Simulation summary

Mg3Li2S4 (space group #166), P_S / r²SCAN, against HSE06's band edges / defect's donor level, below the conduction-band bottom 3.29 eV